First-principles data

* ZrV$_{5}$CN$_{5}$ (P3m1, No. 156): r2SCAN lattice parameter along the a axis 2.848 Å, c 15.67 Å, density ρ 6.455 g cm⁻³, average nearest-neighbor distance ⟨d$_{NN}$⟩ 2.067 Å, shortest N–neighbor distance in the first coordination shell 2.036 Å, distance from nitrogen to the furthest atom in its first coordination sphere 2.498 Å
* ordered MnSe$_{0.25}$Te$_{0.75}$ (P4mm, No. 99), (001) biaxial strain, ε = +0.5%: rev-vdW-DF2 lattice parameter along the a axis 4.083 Å, c 12.00 Å, density ρ 5.655 g cm⁻³, average nearest-neighbor distance ⟨d$_{NN}$⟩ 2.589 Å, shortest Te–neighbor distance in the first coordination shell 2.654 Å, distance from tellurium to the furthest atom in its first coordination sphere 2.659 Å
* lanthanum lutetium oxide (R$\bar{3}$c, No. 167), external pressure of 4 GPa: PET-MAD-S 1.6 (machine-learned potential) volume 14 Å^3/atom
* BaTi$_{2}$ZrO$_{6}$ (R32, No. 155), external pressure of 6 GPa: BLYP total magnetic moment per atom 0.2 μB/atom